Computed values

## Sr2Mg3O5 (space group Immm)
HISS results
remark: without LO-TO splitting
top optical phonon: 626 cm-1

## BaZrIr (space group P4/nmm)
r2SCAN results
volume: 28.4 Å³/atom